{"formula": "pristine AlN(10-10)", "case": "ordered monolayer of the amine C8H19N (R-NH2 → RNH2*, R = octyl), 4.32 × 10¹⁴ molecules/cm², 2 per cell", "xc": "optB88-vdW on rev-vdW-DF2 geometries", "remark": "this kind of calculation missed its lab check; such changes were mostly too negative; protons moved, so the layer isn't quite the equation's product", "work function shift relative to the uncoated surface, from the vacuum potential step in the absence of band bending [eV]": -0.28}
{"formula": "pristine RuO2(110)", "case": "ordered monolayer of the phosphonic acid C12H27O3P (R-PO(OH)2 → RPO3H* + H*, R = dodecyl, H* on a surface anion), 3.4 × 10¹⁴ molecules/cm², 2 per cell", "xc": "rev-vdW-DF2", "remark": "this kind of calculation missed its lab check; r2SCAN+rVV10's magnetism here may be an artefact; such changes were mostly too negative; a proton has passed between the heads, so the equation gives their average form; without spin, though the layer may be magnetic", "ΔΦ [eV]": -0.44}
{"formula": "hydroxyl-terminated α-Al2O3(0001) (bridging OH, 15.3 nm⁻²)", "case": "ordered monolayer of the silanetriol C6H7F9O3Si (O-H* + R-Si(OH)3 → O-Si(OH)2R* + H2O, R = 1H,1H,2H,2H-perfluorohexyl), 3.41 × 10¹⁴ molecules/cm², 2 per cell", "xc": "optB88-vdW on rev-vdW-DF2 geometries", "remark": "this kind of calculation missed its lab check; such changes were mostly too negative; the silanes aren't cross-linked", "work function shift relative to the uncoated surface, from the vacuum potential step in the absence of band bending [eV]": 1.30}
{"formula": "clean (-111) surface of monoclinic ZrO2", "case": "ordered monolayer of the thiol C11H24OS (R-SH → RS* + H*, R = 11-hydroxyundecyl, H* on a surface anion), 4.51 × 10¹⁴ molecules/cm², 2 per cell", "xc": "r2SCAN+rVV10 on rev-vdW-DF2 geometries", "remark": "this kind of calculation missed its lab check; such changes were mostly too negative; protons moved, so the layer isn't quite the equation's product", "work function shift relative to the uncoated surface, from the vacuum potential step in the absence of band bending [eV]": 0.09}